| formula | system | method | remark | result |
|---|---|---|---|---|
| a-HfO2 with a surface OH coverage of 6.7 per nm² | reaction [C4H10N]* + HfCl4 → Cl* + [C4H10N]HfCl3 at a full inhibitor layer of butylamine (bound by BuNH2 + OH* → C4H10N* + H2O; 4.2 per nm²), less one molecule per cell,, lateral cell area: 1.19 nm² | HSE06-D3(BJ)//r2SCAN+rVV10 | not checked against measurements; one patch of a glass that a learned potential made | reaction energy (from the separated reactants to the separated products) -0.29 eV |
| reaction MoOCl4* + Si* → MoOCl3* + SiCl* on the Mo(110) surface | - | optB88-vdW//rev-vdW-DF2 | this method puts whole depositions too far uphill | reaction energy (each species adsorbed separately) -0.22 eV |